First-principles data

Formula & Space group & Case & Functional & Density of states within about 0.2 eV of the Fermi level [states/eV per atom] \\
\hline
A15 V$_3$Au & Pm-3n & +0.5% uniaxial strain along [001] & SCAN & 1.535 \\
Ti3MoGa2 & Cmmm & - & WC & 0.429 \\